crystal  symmetry  system  method  remark  result
AlB3N4  #38  -  MACE-MPA-0 (machine-learned potential)  -  volume 7.2 Å³ per atom
Mn3Fe2Ni  #156  -  PBEsol+DMFT  -  largest lasting moment of a d shell in the paramagnet 3.466 μB; largest instantaneous moment of a d shell 3.641 μB
BaPb2Ag3O6  #12  -  rSCAN  doubtful: it includes the strain energy of another functional's geometry  formation energy -1.00 eV per atom
Ga2GeTe  #31  -  WC  doubtful: it includes the strain energy of another functional's geometry  energy relative to the I-42d order 35.72 meV/atom
AgSnBi2Te4  #10  -  GGA-PBEsol  -  theoretical band gap 0.00 eV
ordered MgSe0.125Te0.875  #25  -  r²SCAN  -  hole mass (harmonic mean over directions) 0.480 m_e
α-carbon tetrafluoride  #15  at 2 GPa  HSE06+D3  doubtful: the pseudopotential, basis or grid may have caused an error  theoretical band gap 12.30 eV
SiO2  I-42d  at 6 GPa  GGA-PBEsol  doubtful  hole mass (harmonic mean over directions) 4.881 m_e
ScNb3C2P2  #156  +1% uniaxial strain along [1-100]  GGA-PBEsol  -  volume 13.7 Å³ per atom
HfTi2S6  C2/m  -  r²SCAN  -  density 4.113 g/cm³; mean distance to the nearest neighbour 2.398 Å; lattice constant a 12.10 Å; lattice constant b 4.619 Å; lattice constant c 7.975 Å; β of the conventional cell 122.3 °
TiNi5Cu10  #65  -  r²SCAN  -  density of states within about 0.4 eV of the Fermi level 0.662 states/eV per atom
Sr2ScTaO6  #123  -  SevenNet-0 (machine-learned potential)  -  elastic constant C44 62.84 GPa; Poisson's ratio (Hill average) 0.267; longitudinal speed of sound in a polycrystal 6.550 km/s; transverse speed of sound in a polycrystal 3.692 km/s; elastic Debye temperature 511.6 K
ScPd2Cd  Fm-3m  -  TM  -  formation energy -0.69 eV per atom
C12H11Cl3CoN6  P-1  at 1 GPa  r2SCAN+D3(BJ)  -  net magnetic moment 0.09 μB per atom
Y4SnSbS2  P2/m  -  r²SCAN  -  shortest distance from S to its first shell of neighbours 2.875 Å; longest distance from S to its first shell of neighbours 2.905 Å
Rh3AgCu2Al2  #47  +0.8% uniaxial strain along [010]  r²SCAN  -  longest distance from Rh to its first shell of neighbours 2.645 Å; mean transverse strain -0.220 %
CsNa2TaSe4  I-42m  on the lattice of CsNa2VSe4  DD-PBE0  -  theoretical smallest direct gap 3.399 eV
Na2SnS2Te  #44  -  HSE  -  density 3.071 g/cm³; mean distance to the nearest neighbour 2.555 Å; lattice constant a 4.344 Å; lattice constant b 13.00 Å; lattice constant c 6.826 Å; mean distance from the Na site to its 4 nearest neighbours 2.870 Å
C6H12S2  #2  -  HSE06+D3  -  theoretical band gap 3.39 eV
Li4Ga2Al2Se3S5  #1  -  PET-MAD-S 1.6+D3(BJ) (machine-learned potential)  -  lowest optical phonon at the zone centre (negative if imaginary) 67.57 cm⁻¹
LiUFe4As4  #65  -  GGA-PBEsol  -  elastic Debye temperature 344.5 K
Zn2CuGaSe4  #42  -  r²SCAN  -  volume 22.3 Å³ per atom
Hg2Mg3S4Se  #160  +3% shear strain between [11-20] and [0001]  r²SCAN  -  mean electron effective mass 0.16 electron masses
BaBi  #187  -  DFT-LDA  -  volume 42.6 Å³ per atom